When Fr2In3 (I4/mmm) is calculated with r²SCAN, the calculated VBM–CBM gap is 0.00 eV.